We ran PBE on the P(C) defect (site 3 of 10) in C2SiTi in Cm (1 in 20) and found that its net spin magnetization integrated over the cell is 1 μ_B and its highest spin magnetic moment among all atomic sites is 0.101 μ_B. When the neutral Mn(Li) defect in Li2MgMn3O8 in R-3m (28-atom cell) is calculated with PBE, the net spin magnetization integrated over the cell is 22 μ_B and the highest spin magnetic moment among all atomic sites is 3.670 μ_B. We ran PBE+D3(BJ) on the Cl(S) defect in 2H-SSeW (1 in 8) (remark: doubtful) and found that its net spin magnetization integrated over the cell is 0.182 μ_B and its highest spin magnetic moment among all atomic sites is 0.039 μ_B. We ran PBEsol on Pb substituting for Na (5-fold site) in NaBiTeSe in P3m1 (1 in 8) (remark: doubtful) and found that its net spin magnetization integrated over the cell is 0.001 μ_B and its highest spin magnetic moment among all atomic sites is 0.000 μ_B. We ran PBE on a neutral Si vacancy (next to 1 Ge and 3 Sn) in Si2GeSn in P3m1 (36-atom cell) (remark: doubtful) and found that its net spin magnetization integrated over the cell is 0.217 μ_B and its highest spin magnetic moment among all atomic sites is 0.022 μ_B. We ran HSE06 on Fe substituting for In (next to 2 As, 1 P and 1 Sb) in In6SbAs2P3 in P31m (1 in 18) and found that its net spin magnetization integrated over the cell is 5 μ_B and its highest spin magnetic moment among all atomic sites is 3.624 μ_B. When the P(S) defect in pyrite FeS2 in Pa-3 (6.25% P) is calculated with PBE+U (remark: doubtful: the moment doesn't fit the electron count, so bands are partly filled on this k-mesh), the net spin magnetization integrated over the cell is 14.88 μ_B and the highest spin magnetic moment among all atomic sites is 2.240 μ_B. When the C(N) defect (next to 3 Al and 1 Sc) in AlN2Sc in P3m1 (1 in 18) is calculated with LDA (remark: doubtful), the net spin magnetization integrated over the cell is 1 μ_B. We ran r2SCAN on the neutral Mg(Ga) defect in spinel Ga2MgO4 in Fd-3m (28-atom cell) (remark: doubtful) and found that its net spin magnetization integrated over the cell is 0.002 μ_B and its highest spin magnetic moment among all atomic sites is 0.061 μ_B. When the neutral S(Ga) defect in GaIn3S2Se2 in R3m (under +2.4% of biaxial strain in the (0001) plane (on the ordered crystal's own axes), 32-atom cell) is calculated with LDA (remark: doubtful), the net spin magnetization integrated over the cell is 0.000 μ_B and the highest spin magnetic moment among all atomic sites is 0.000 μ_B. When the F(O) defect (4-fold site) in HfO6RuSr2 in I4/m (8.33% F) is calculated with PBE, the net spin magnetization integrated over the cell is 3 μ_B and the highest spin magnetic moment among all atomic sites is 1.133 μ_B. We ran PBEsol on Cl substituting for O (site 1 of 6) in Ba3Sr3P4O16 in C2/m (1 in 16) and found that its net spin magnetization integrated over the cell is 1 μ_B and its highest spin magnetic moment among all atomic sites is 0.104 μ_B. When C substituting for N (site 3 of 8) in SnGeSi4N8 in Pm (1 in 16) is calculated with PBE, the net spin magnetization integrated over the cell is 0.999 μ_B and the highest spin magnetic moment among all atomic sites is 0.360 μ_B. When a neutral Cl-on-As antisite in Ca2AsCl in P3m1 (under +1.5% of biaxial strain in the (0001) plane (on the ordered crystal's own axes), 36-atom cell) is calculated with PBE+D4 (remark: doubtful), the net spin magnetization integrated over the cell is 0.000 μ_B. We ran PBE on a neutral N vacancy in Al3InN4 in P-43m (32-atom cell) (remark: doubtful: the moment doesn't fit the electron count, so bands are partly filled on this k-mesh) and found that its net spin magnetization integrated over the cell is 0.599 μ_B and its highest spin magnetic moment among all atomic sites is 0.030 μ_B. We ran LDA on the neutral Va(Si) defect in GeO4Si in Pnc2 (24-atom cell) and found that its net spin magnetization integrated over the cell is 4 μ_B and its highest spin magnetic moment among all atomic sites is 0.365 μ_B.